Simulation summary

| Crystal | Symmetry | System | Method | Remark | Result |
|---|---|---|---|---|---|
| TiSi₃O₈ | C2 | neutral Si monovacancy (site 1 of 2), 24-atom supercell, elemental reference states | SevenNet-0 (machine-learned potential) | - | formation energy 14.80 eV |
| CsMnBiCl6 | P312 | neutral Cl vacancy, 27-atom cell | HSE06 | doubtful: the run may have ended in a false, metastable or unconverged electronic or spin state | calculated widest gap near the Fermi level 1.877 eV; calculated gap between filled and empty levels 1.877 eV; net spin moment of the cell 16 μB |
| LuH₂O₂Cl(010) slab | P2₁/m | film 6.9 angstroms in thickness | SCAN+rVV10 | - | electron affinity 2.54 eV |
| TiW₈(110) slab | I4/mmm | film 6.7 angstroms in thickness | PBEsol | - | surface energy 3.63 J/m2 |